Computed values

| Crystal | Space group | measured | Method | Electron-phonon resistivity at 300 K [μΩ·cm] |
|---|---|---|---|---|
| Pt2Au4Ga | I4/mmm | - | DFT (r2SCAN) | 4.5 |
| CsCl-type CaPd | Pm-3m | - | DFT-PBEsol | 7.7 |
| LuGa3 | P63/mmc | LuGa3 (AuCu3 type, Pm-3m): resistivity = 11.2 μΩ cm (single crystal, 300 K, four-probe dc) | DFT (r2SCAN) | 18.5 |
| CsPt9AgGeAs2 | Amm2 | - | DFT (r2SCAN) | 31.3 |